Calculations on a slab model of the monoclinic Hf0.5Zr0.5O2 (100) surface (P21/c, free-standing, 6 cation layers) (Hf/Zr in alternate layers, double-sided adsorption, 1 NH3 per side, cell area 27 Å²) with one-shot HSE06 on r2SCAN+rVV10 orbitals and geometries (remark: not checked against measurements; sensitive to the arrangement of H; the k-mesh can miss a band edge) yield an electron affinity from the bulk CBM, averaged over both surfaces of 1.11 eV.
Calculations on a slab model of the monoclinic HfO2 (-101) surface (P21/c, free-standing, 8 cation layers) (H2O coverage of 2 per 35 Å² on each side) with r2SCAN+rVV10 (remark: not checked against measurements; sensitive to the arrangement of H; the k-mesh can miss a band edge) yield an electron affinity from the bulk CBM, averaged over both surfaces of 2.00 eV.
Calculations on a free-standing (111) slab of polar orthorhombic (Pca21) ZrO2 with 5 cation layers (polar axis along c, N-for-O substitution on the positive face and H⁺ adsorption on the negative face, 1 of each per 46 Å² cell) with one-shot HSE06 on r2SCAN+rVV10 orbitals and geometries (remark: not checked against measurements; sensitive to the arrangement of H; the k-mesh can miss a band edge) yield an EA (bulk band edge, positive polar face) of 1.99 eV and an electron affinity χ of the negatively poled surface, referenced to the bulk conduction band minimum of 1.58 eV.